With r²SCAN+rVV10, we obtain for a freestanding (-101)-oriented monoclinic HfO2 (P21/c) thin film with a thickness of 4 cation layers (bare) (remark: not checked against measurements; the film left that phase as it relaxed, and what it became depends on the search) an effective coordination number (ECN) in cation layer 1 from the surface, top and bottom averaged of 5.0 and an effective coordination number (ECN) in cation layer 2 from the surface, top and bottom averaged of 7.2.